Calculated properties

At the DD-PBE0 on HSE06 geometries level, the niobium–fluorine complex (Nb_Zr–F_i) in monoclinic ZrO2 (charge +1, spin 1/2, about C1 symmetry, nucleus: Nb with 7 O at 1.91 to 2.33 Å, part of the defect, 3.91 Å from the atom with the most spin) (remark: transition-metal guests' couplings missed their lab check; a lower, rearranged state exists) shows an isotropic hyperfine parameter a(⁹³Nb) of 0.90 MHz and a dipolar ⁹³Nb hyperfine coupling T (A∥ = A_iso + 2T) of 0.33 MHz.